{"compound": "Ag2Zn2Sn", "space_group": "P4/mbm, tetragonal", "method": "GGA-PBEsol", "DOS within ~0.4 eV of EF [states/eV per atom]": 0.299}